Calculated properties

| compound | method | intrinsic S_aa(300 K) [μV K⁻¹] | intrinsic S_aa(600 K) [μV K⁻¹] | intrinsic S_aa(900 K) [μV K⁻¹] |
|---|---|---|---|---|
| nevskite (BiSe) | HSE06 + SOC | -27 | -29 | -36 |